{"compound": "near-interface N_O in an a-HfO2/a-InGaZn4O7 stack", "system": "0.2 Å into the amorphous InGaZn4O7 from interface 2, at a site bonded to 2 Hf + 1 Zn", "method": "HSE06", "remark": "one site in one model; includes a wider rearrangement of the stack; not converged with the cell's size; this method missed its lab check", "(+5/+4) charge transition level above the a-InGaZn4O7 VBM [eV]": 1.01, "conduction band minimum of amorphous InGaZn4O7 minus the (+5/+4) charge transition level [eV]": 1.46, "(+5/+4) charge transition level above the a-HfO2 VBM [eV]": 1.03, "conduction band minimum of amorphous HfO2 minus the (+5/+4) charge transition level [eV]": 4.52}
{"compound": "extra O atom at an interstitial site near the amorphous Al2O3/amorphous InGaZn4O7 interface", "system": "0.7 Å into the amorphous Al2O3 from interface 1, bonded to 1 Al + 3 Zn at charge +1, bonded to 1 Al + 1 Ga + 1 Zn at charge -2", "method": "TASK", "remark": "one site in one model; one charge is only metastable; the glass itself may hold the carrier; the defect moves or rebonds away from this site; not converged with the cell's size; its depth differs with its charge; the same calculation in HSE06 missed its lab check", "(+1/-1) charge transition level above the a-InGaZn4O7 VBM [eV]": -0.01}